HSE06+D3 run on 2H-CrS2 finished: volume = 16 Å³ per atom
DFT-r2SCAN run on rhombohedral NaAlSnPbO6 (R3, #146) (remark: doubtful) finished: hole mass (harmonic mean over directions) = 3.112 m_e
r2SCAN+D3(BJ) run on monoclinic Pd2PtTeS5 (Cm, #8) finished: mean distance from Pt to its 6 nearest neighbours = 2.393 Å, mean distance from Pd to its 6 nearest neighbours = 2.496 Å
DFT-PBEsol run on Cd2Pb2SSe3 (P3m1) finished: calculated smallest direct gap = 1.469 eV